First-principles data

G0W0@ωB97X-D3(BJ)//ωB97X-D3(BJ) predicts that gaseous P(OEt)2 (name: diethoxophosphorus) (remark: not checked against measurements) has a vertical ionization energy from occupied level 1 (counted from the HOMO, degenerate levels as one) of 7.6 eV, a vertical ionization energy from occupied level 2 (counted from the HOMO, degenerate levels as one) of 10.1 eV, a vertical ionization energy from occupied level 3 (counted from the HOMO, degenerate levels as one) of 10.7 eV, a vertical ionization energy from occupied level 4 (counted from the HOMO, degenerate levels as one) of 11.1 eV, a vertical ionization energy from occupied level 5 (counted from the HOMO, degenerate levels as one) of 12.1 eV and a vertical ionization energy from occupied level 6 (counted from the HOMO, degenerate levels as one) of 12.1 eV.
G0W0@ωB97X-D3(BJ)//ωB97X-D3(BJ) gives gaseous Fe(C6H6) (name: (benzene)iron) (remark: not checked against measurements; spin-contaminated) a vertical ionization energy from occupied level 1 (counted from the HOMO, degenerate levels as one) of 5.8 eV, a vertical ionization energy from occupied level 2 (counted from the HOMO, degenerate levels as one) of 5.9 eV, a vertical ionization energy from occupied level 3 (counted from the HOMO, degenerate levels as one) of 7.0 eV, a vertical ionization energy from occupied level 4 (counted from the HOMO, degenerate levels as one) of 7.3 eV, a vertical ionization energy from occupied level 5 (counted from the HOMO, degenerate levels as one) of 7.5 eV and a vertical ionization energy from occupied level 6 (counted from the HOMO, degenerate levels as one) of 10.0 eV.